Compound  Symmetry  System  Functional  Remark  Result  lab value
potassium lithium phosphide (KLi2P)  R-3m, #166  -  GGA-PBEsol  -  mean electron mass 0.23 electron masses  -
cesium bismuth oxide (Cs2Bi2O5)  P1, #1  -  EV93  -  mean electronic relative permittivity 4.065; long-wavelength refractive index (mean over directions) 2.016  -
Pd2InAl  P4/mmm  -  optB88-vdW  -  energy of formation -0.66 eV per atom  -
alpha-Ge3N4  -  (11-20)-plane biaxial strain: +3.6%  LDA  -  volume 12.6 Å³ per atom  -
Mg4Se3O  Pm-3m  -  HSE  -  calculated band gap 2.48 eV  -
intermetallic Pd4ZnCuAl2  Cmmm, #65  -  TM  -  density of states within about 0.4 eV of the Fermi level 0.322 states/eV per atom; energy of mixing from Pd2CuAl and Pd2ZnAl in the I4/mmm structure 2.282 meV/atom  -
Ta6CN2  P312, #149  -  PET-OMAD-S (machine-learned potential)  without LO-TO splitting  top optical phonon 693 cm⁻¹  -
In6NP2As3  P3m1, #156  (0001)-plane biaxial strain: +2%  N12  -  volume 25.5 Å³ per atom  -
Mo2Si3C5  R3m  -  HISS  -  density of states within about 0.2 eV of the Fermi level 0.278 states/eV per atom  -
intermetallic TaV2W3  Amm2, #38  -  GGA-PBEsol  -  resistivity at 300 K 8.5 μΩ cm  -
Mg3Cd3Se2Te4  P3m1  +1% biaxial strain in the (0001) plane, other dimensions held  MACE-MPA-0 (machine-learned potential)  -  energy relative to the unstrained cell 1.683 meV/atom; mean in-plane stress, positive in tension 0.793 GPa  -
cesium cadmium tin telluride (Cs2Cd2SnTe4)  C2/m, #12  ε = -3% along [100], all other strain components zero  r²SCAN  -  lowest optical phonon at the zone centre (negative if imaginary) 27.48 cm⁻¹; mean electronic relative permittivity 7.188; long-wavelength refractive index (mean over directions) 2.681  -
ordered Cd0.2Hg0.6Zn0.2S  Imm2, #44  under 2 GPa pressure  r²SCAN  -  lattice constant a 4.042 Å; lattice constant b 4.042 Å; lattice constant c 29.08 Å; density 6.569 g/cm³; mean distance to the nearest neighbour 2.471 Å; mean distance from the S site to its 4 nearest neighbours 2.492 Å  -
ordered VSi0.5Ge0.5  P21, #4  -  r²SCAN  -  density of states within about 0.4 eV of the Fermi level 0.562 states/eV per atom; highest zone-centre vibration of the computed cell 448.4 cm⁻¹; energy of mixing from VGe and VSi in the P213 structure 10.82 meV/atom  -
Ba2CdGa2O6  C2/m  -  MACE-MPA-0 (machine-learned potential)  without LO-TO splitting  top optical phonon 664 cm⁻¹  -
L12 PtNi3  Pm-3m  +0.5% biaxial strain in the (001) plane  r²SCAN+rVV10  -  net moment 0.71 μB per atom  unstrained PtNi3 (Cu3Au type, Pm-3m): saturation moment per atom 0.415 μB (0 K, ordered state)